Task: estimate the HSE result for HgZn₂Te₃ [No. 156] (shear strain of +3.6% between the [11̄00] and [112̄0] directions).
Answer: calculated smallest direct gap 0.975 eV, strain energy 2.813 meV per atom and shear stress component 0.805 GPa

Q: What does r2SCAN+rVV10 give for CdGe₂As₂ [No. 166]?
A: The cell volume per atom is 20.7 A^3/atom.

Q: What does HSE give for YSi₂TaO₈ [No. 119]?
A: The calculated smallest direct gap is 5.272 eV and the orientationally averaged effective hole mass (harmonic average) is 2.405 m0.

Q: What does WC give for Pt5Cu [P-62m]?
A: The electronic density of states near the Fermi level (within about 0.2 eV) is 1.577 states/eV per atom.